DFT results

compound & space group & theory & result \\
\hline
KIBrF & R3m, #160 & r2SCAN+rVV10 & principal EFG component V$_{zz}$ at the K site 1.70 ×10²¹ V/m²; electric field gradient asymmetry η at the potassium nucleus 0.00; magnitude of e²qQ/h at the K site 2.48 MHz; K NQR frequency ν$_{NQR}$ (highest line) 1.24 MHz; principal EFG component V$_{zz}$ at the I site 187 ×10²¹ V/m²; electric field gradient asymmetry η at the iodine nucleus 0.00 \\
La3Pd2Pt7 & R-3m & r²SCAN & principal EFG component V$_{zz}$ at the Pd site -7.95 ×10²¹ V/m²; electric field gradient asymmetry η at the palladium nucleus 0.00; magnitude of e²qQ/h at the Pd site 127 MHz; Pd NQR frequency ν$_{NQR}$ (highest line) 38.1 MHz \\
MgPd3P & P21/c & r²SCAN & principal EFG component V$_{zz}$ at the Mg site -1.97 ×10²¹ V/m²; electric field gradient asymmetry η at the magnesium nucleus 0.59; magnitude of e²qQ/h at the Mg site 9.46 MHz; Mg NQR frequency ν$_{NQR}$ (highest line) 2.68 MHz; principal EFG component V$_{zz}$ at the P site -3.58 ×10²¹ V/m²; electric field gradient asymmetry η at the phosphorus nucleus 0.82 \\
C$_8$H$_2$O$_4$Br$_4$ & C2/m, #12 & r2SCAN+rVV10 & principal EFG component V$_{zz}$ at the H site 2.24 ×10²¹ V/m²; electric field gradient asymmetry η at the hydrogen nucleus 0.14; magnitude of e²qQ/h at the H site 0.155 MHz; H NQR frequency ν$_{NQR}$ (highest line) 0.122 MHz; principal EFG component V$_{zz}$ at the Br site 81.6 ×10²¹ V/m²; electric field gradient asymmetry η at the bromine nucleus 0.11 \\